Crystal; Symmetry; Case; Functional; Density of states within about 0.2 eV of the Fermi level [states/eV per atom]; Energy relative to the unstrained cell [meV/atom]; Uniaxial stress, positive in tension [GPa]
C49 TiSi2; Cmcm, no. 63; uniaxial strain ∥ [001]: +1.5%; r²SCAN; 0.251; 2.849; 4.187